Simulation summary

Calculations on the (305)[010] symmetric tilt grain boundary in C11b WSi2 with r²SCAN (remark: not checked against measurements; a lower structure may exist) yield a grain boundary energy per unit area of 2.106 J m⁻² and an excess volume normalized by grain boundary area of 0.25 Å.